Computed values

compound & symmetry & functional & average distance from the Na site to its first coordination shell [Å] \\
\hline
Na$_{5}$HBr$_{3}$F & Cm & r2SCAN meta-GGA & 2.728 \\
Na$_{4}$SiCN$_{4}$ & C2/m & r2SCAN meta-GGA & 2.566 \\